DFT results

cubic Ta7Nb in Im-3m, no. 229, titanium replacing tantalum (next to 8 Ta), 1 of 28 replaced | GGA-PBE | substitution energy 0.1 eV
orthorhombic TaW2 (001) in Fmmm, no. 69, 6.8 Å thick | GGA-PBE | work function 5.0 eV
trigonal Al2NP (11-20) in P3m1, no. 156, 5.2 Å thick | HSE | electron affinity 3.6 eV
orthorhombic Pb2SSe in Pmmn, no. 59, nitrogen replacing selenium, 1 of 8 replaced | GGA-PBE | lattice constant a 4.277 Å | lattice constant b 6.056 Å | lattice constant c 8.647 Å | mean distance from the doped site to its 6 nearest neighbours 2.850 Å | change in volume per atom -2.192 %
trigonal CaCd2Sb2 (10-11) in P-3m1, no. 164, 10.6 Å thick | HSE06@PBE | calculated band gap 1.1 eV
rhombohedral Mn2ZrSnO6 in R3, no. 146 | GGA-PBE (remark: not the ground state; doubtful) | hole mass (harmonic mean over directions) 5.573 m_e
3C-SiC in F-43m, no. 216, boron replacing carbon, 1 of 16 replaced | LDA (remark: doubtful: it includes the strain energy of another functional's geometry) | substitution energy 2.3 eV
monoclinic BiSbS3 in Cm, no. 8, lead replacing bismuth (3-fold site), 1 of 6 replaced | PBE+D3(BJ) (remark: doubtful: the moment doesn't fit the electron count, so bands are partly filled on this k-mesh) | net spin moment of the cell 0.743 μB | largest spin moment on one atom 0.079 μB
trigonal Ta2VC3 in P-3m1, no. 164 | PET-OMat-S (machine-learned potential) | formation energy -0.6 eV/atom
Pb5S2Se3 in I4/mmm | GGA-PBEsol | formation energy -0.5 eV/atom
monoclinic H16AsP3F4 in Cm, no. 8 | SevenNet-l3i5+D3(BJ) (machine-learned potential) | formation energy -0.4 eV/atom
Mg2SiO4 in Fd-3m | MACE-MPA-0 (machine-learned potential) | bulk modulus 161 GPa; vs expt.: bulk modulus 182 GPa (ringwoodite, isothermal, high-pressure XRD)